Calculated properties

Within DFT (PBE), ordered BaMg₀.₅Cd₀.₅Ge (Pmc2₁) is found to have a formation energy of -0.50 eV per atom.
PH4F (P4/nmm) was studied in r2SCAN+D4, where its formation energy equals -0.50 eV per atom.
CaMg₂P₂ (P-3m1) (ISPIN = 1) was studied in r2SCAN meta-GGA, where its formation energy equals -1.15 eV per atom.
K2Ca3Bi3 (P63/mcm) was studied in DFT (PBE), where its formation energy equals -0.62 eV per atom.